DFT results

At the HSE03 level, Ta5Mo (P-3m1) shows a bulk modulus B of 214 GPa. At the PBEsol level, stannite Cu2HgSiTe4 shows a bulk modulus B of 56 GPa.